PBE+U predicts that Cs2Na4Ni2O5 in #136 has a volume of 17.4 Å³ per atom.

PBE+U predicts that Cr4PbO8 in R-3m has a lattice constant a of 5.960 Å and a lattice constant c of 17.67 Å.